First-principles data

We ran PBEsol (partly with r²SCAN force constants) + T-matrix and Boltzmann transport on a Pb dopant on a C site (Pb_C) in β-silicon carbide (charge state +3, 3 unpaired electrons, free-carrier scattering neglected, defect concentration 1 × 10²⁰ cm⁻³) (remark: the same calculation in r2SCAN missed its lab check on dopants that give free carriers; leaves out scattering by the defect's spin or reorientation; from a small supercell, whose images affect the defect strongly) and found that its lattice thermal conductivity at 300 K (with only the defect's mass change) is 151 W/(m K).